Ag2Cu3 (space group R-3m) was studied in SevenNet-l3i5 (machine-learned potential), where its ΔH_f equals 0.09 eV per atom.